Simulation summary

LAK on r2SCAN geometries gives SnO₂ (P42/mnm) with a substitutional molybdenum concentration of 1.1×10²¹ cm⁻³ (4.17% of the tin positions) (periodic array of neutral dopants, at the undoped r2SCAN lattice, no spin-orbit coupling) (remark: not checked against measurements) a share of the conduction band edge on Mo of 0.8 % and a spin splitting of the conduction band edge (minority minus majority) of 0.011 eV.

HSE06 on r2SCAN geometries gives hexagonal ZnO (P63mc) with Mo substituting for 6.25% of the Zn atoms (2.6×10²¹ cm⁻³) (periodic array of neutral dopants, at the undoped r2SCAN lattice, no spin-orbit coupling) (remark: not checked against measurements; its carriers are neither clearly free nor bound) a share of the conduction band edge on Mo of 3.1 % and a spin splitting of the conduction band edge (minority minus majority) of 0.213 eV.